## G-phase Hf₆Ni₁₆Si₇
r2SCAN meta-GGA results
ħω_p: 2.04 eV
root-mean-square Fermi velocity: 2.01 ×10⁵ m/s
ρ_0 × λ: 26.5 ×10⁻¹⁶ Ω m²

## Cl6 Ti1 Tl2 (Fm-3m)
r2SCAN+rVV10 results
mean Tl Bader volume: 29.0 Å³
mean Ti Bader volume: 8.1 Å³
mean Cl Bader volume: 27.1 Å³

## ordered Sr₀.₅Ca₀.₅Pd₂Sn (P-6m2)
r2SCAN meta-GGA results
mean Sr Bader volume: 19.8 Å³
mean Ca Bader volume: 13.8 Å³
mean Pd Bader volume: 23.6 Å³
mean Sn Bader volume: 25.2 Å³

## In3 Ti2 Zr3 (P6₃/mcm)
r2SCAN meta-GGA results
per-atom electron population of the occupied In(5p) states: 2.6
DOS-weighted average of E − E_F over occupied In 5p states: -1.96 eV

## Ce1 Cl6 Na1 Sn1 (P-31c)
r2SCAN+U results
average volume per atom: 30 A^3/atom

## KCuMnS2 (Cmme)
r2SCAN meta-GGA results
E_hull: 17 meV/atom
atomization energy per atom: 3.80 eV per atom
ρ_calc: 3.39 g/cc

## Bi3 Sb1 Se3 (P2₁/m)
r2SCAN+rVV10 shifted to the HSE06 gap results
calculated excess of the optical onset over the energy gap: 0.18 eV
direct absorption onset at α = 10 μm⁻¹: 1.00 eV
α at 589 nm (direct transitions only): 93 per μm
ideal solar cell efficiency η (thickness L = 0.5 μm, direct absorption): 20.2 %

## Ag2 Bi1 Y5 (I4/mcm)
r2SCAN meta-GGA results
average partial charge on yttrium by Bader partitioning: 1.36 e
average partial charge on silver by Bader partitioning: -2.16 e
average partial charge on bismuth by Bader partitioning: -2.14 e

## At1 Cd2 Sb1 (I-42d)
r2SCAN+rVV10 results
average partial charge on cadmium by Bader partitioning: 0.43 e
average partial charge on antimony by Bader partitioning: -0.45 e
average partial charge on astatine by Bader partitioning: -0.42 e

## Cl1 Cu1 Se2 (P2₁/c)
r2SCAN+rVV10 results
mean Cu Bader volume: 14.1 Å³
mean Se Bader volume: 26.0 Å³
mean Cl Bader volume: 27.1 Å³

## Bi1 Mg6 Zr1 (Amm2)
r2SCAN meta-GGA results
worst-axis resistivity scaling figure of merit ρ_0 × λ: 46.8 ×10⁻¹⁶ Ω m²

## Fe1 Hf1 Mg2 Rh4 (P4/mmm)
r2SCAN meta-GGA results
11 component of the elastic stiffness tensor in Voigt notation: 286 GPa
12 component of the elastic stiffness tensor in Voigt notation: 108 GPa
13 component of the elastic stiffness tensor in Voigt notation: 117 GPa
33 component of the elastic stiffness tensor in Voigt notation: 282 GPa
44 component of the elastic stiffness tensor in Voigt notation: 92.0 GPa
66 component of the elastic stiffness tensor in Voigt notation: 81.4 GPa

## Co1 Ga1 Pt1 Sc1 (F-43m)
r2SCAN meta-GGA results
Re ε_r at 633 nm wavelength: 2.4
absorptive part ε_2 of the complex permittivity for 633 nm light: 17

## Ag3 Sc4 (I4/mmm)
r2SCAN meta-GGA results
Re ε_r at 633 nm wavelength: 0.95
absorptive part ε_2 of the complex permittivity for 633 nm light: 14

## B6 Eu1 Ni12 (R-3m)
r2SCAN meta-GGA results
Re ε_r at 633 nm wavelength: -5.8
absorptive part ε_2 of the complex permittivity for 633 nm light: 17

## K1 La1 Mg1 S3 (Pnma)
r2SCAN+rVV10 results
calculated band gap: 3.0 eV

## K1 O2 Sn1 (P-1)
HSE06 hybrid DFT results
calculated band gap: 3.6 eV

## Al1 Hf2 Si1 (P2₁/m)
r2SCAN meta-GGA results
reflectance at a wavelength of 450 nm: 46 %
reflectance at a wavelength of 550 nm: 48 %
reflectance at a wavelength of 633 nm: 49 %
reflectance at a wavelength of 650 nm: 49 %

## Ag1 F5 Mn1 (C2/c)
r2SCAN+U results
DOS(E_F): 0.19 per eV per atom

## Pd2 Ti1 (Immm)
r2SCAN meta-GGA results
DOS(E_F): 0.46 per eV per atom

## Ca1 Cu3 Ni4 O12 (Im-3)
r2SCAN+U results
μ_0M_s: 0.19 T
Fermi-level spin polarization: 100 %

## In1 Pd15 Sn4 (P4/mmm)
r2SCAN meta-GGA results
unscreened Drude plasma energy: 2.94 eV
lowest bare plasma energy over all polarisations: 2.46 eV
quasi-static Q_LSPR (−ε_1/ε_2) at 633 nm: 0.35
solar absorptance α_s (opaque): 36 %
VLT (10 nm film): 16 %
energy width ΔE of the hyperbolic window: 0.00 eV

## C₂H₃O₇PU (P2₁/c)
r2SCAN+rVV10 results
effective electron mass in the b direction: 3.5 m₀
electron m* (∥ a): 8.8 m₀

## C₁₁H₇ClO₃ (P-1)
r2SCAN+rVV10 results
per-atom electron population of the occupied C(2p) states: 2.6
band center ε_2p − E_VBM of occupied C states: -5.30 eV
per-atom electron population of the occupied H(1s) states: 0.7
band center ε_1s − E_VBM of occupied H states: -5.74 eV
per-atom electron population of the occupied O(2p) states: 4.3
band center ε_2p − E_VBM of occupied O states: -3.97 eV